Mn5MgO7F (R3m) by r2SCAN+U → volume 11 Å³ per atom
PaAs2 (P4/nmm) by r2SCAN meta-GGA → mean Bader charge (Pa) 1.83 e, mean Bader charge (As) -0.92 e
Ag5Ge (Cmmm) by r2SCAN meta-GGA → electrons per atom (filled shells, Ag 4d) 9.8, band centre from the Fermi level (filled shells, Ag 4d) -4.87 eV, electrons per atom (filled shells, Ge 4s) 1.8, band centre from the Fermi level (filled shells, Ge 4s) -8.25 eV, electrons per atom (filled shells, Ge 4p) 3.2, band centre from the Fermi level (filled shells, Ge 4p) -3.28 eV
In4Mg2CaBa (R-3m) by r2SCAN meta-GGA → mean Bader basin volume (Ba) 32.5 Å³, mean Bader basin volume (Ca) 14.8 Å³, mean Bader basin volume (Mg) 9.5 Å³, mean Bader basin volume (In) 42.5 Å³
Ag5Si2S7 (Cc) by r2SCAN meta-GGA → elastic constant (C11) 81.8 GPa, elastic constant (C12) 45.7 GPa, elastic constant (C13) 54.6 GPa, elastic constant (C22) 57.6 GPa, elastic constant (C23) 43.0 GPa, elastic constant (C33) 80.5 GPa
Y4LaP5 (Immm) by r2SCAN meta-GGA → states at the Fermi level 0.065 per eV per atom
HfZnLa2O6 (R-3) by r2SCAN meta-GGA → distance to the next valence band 0.05 eV
Y4LaSb5 (Immm) by r2SCAN+rVV10 → states at the Fermi level per eV per atom of its element (La 5d) 0.14, states at the Fermi level per eV per atom of its element (La 4f) 0.029, states at the Fermi level per eV per atom of its element (Y 4d) 0.11, states at the Fermi level per eV per atom of its element (Sb 5s) 0.00, states at the Fermi level per eV per atom of its element (Sb 5p) 0.084
AlPd4Mn (Cmmm) by r2SCAN meta-GGA (remark: metallic, and in good metals electrons carry most of the heat) → bulk over shear modulus 3.01, longitudinal sound speed 4.92 km/s, transverse sound speed 2.36 km/s, mean sound speed 2.65 km/s, Debye temperature 323 K, minimum lattice thermal conductivity 0.90 W/(m K)
Bi3LiS5 (C2/m) by r2SCAN meta-GGA → energy above hull 0.0 meV/atom, cohesive energy 3.20 eV/atom, density 6.00 g/cm³, formation energy with spin-orbit coupling -0.512 eV/atom
Ni9CoTi2 (P4/mmm) by r2SCAN meta-GGA → volume 11 Å³ per atom
W2SrO6 (C2/m) by r2SCAN+U → net magnetic moment 0.2 μB per atom
WTeSe (P-6m2) by r2SCAN+rVV10 → volume 23 Å³ per atom
InCuCoTi (F-43m) by r2SCAN meta-GGA → states at the Fermi level 0.44 per eV per atom
BiYbLi (P6_3mc) by r2SCAN+rVV10 → band centre from the Fermi level (filled shells, Bi 6p) -2.94 eV
MnLiAs (P4/nmm) by r2SCAN meta-GGA → net magnetic moment 0.0 μB per atom